Ra4Al2O7 (space group P21/c, monoclinic) was studied in DFT-r2SCAN, where its net magnetic moment equals 0.00 μB/atom.
Within r²SCAN with spin-orbit coupling, Y4Au3Ge (space group Pmm2, orthorhombic) is found to have a mean spin splitting at the Fermi level in r2SCAN of 71 meV.
Y2Co3Ga9 (space group Cmcm) was studied in r²SCAN, with independent particles, where its film's extinction coefficient k at 365 nm equals 3.15 and its film's refractive index n at 365 nm equals 3.02.
Within DFT-r2SCAN, K3Tl4Te4 (space group Immm) is found to have a contrast of the reflectance between polarisations at 555 nm of 4 points.